Calculated properties

formula, symmetry, case, theory, remark, result
tetragonal Ta₂W₂Mo, "I4mm, no. 107", -, AM05, doubtful: it includes the strain energy of another functional's geometry, E_form -0.12 eV per atom
tetragonal Zr₄PdAg, "I422, no. 97", -, PET-OMAD-S (machine-learned potential), -, lowest Γ-point phonon frequency excluding acoustic modes (imaginary reported as negative) 63.51 cm^-1
rhombohedral TaNbCo₃Cu, "R3m, no. 160", biaxially strained by +3% in the (0001) plane, PET-OMat-S (machine-learned potential), without LO-TO splitting, highest Γ-point phonon frequency 370 cm^-1
tetragonal Hf₃SnO₈, "I-42m, no. 121", -, PBEsol, -, largest normal-mode wavenumber at the simulation cell's Brillouin-zone center 701.1 cm^-1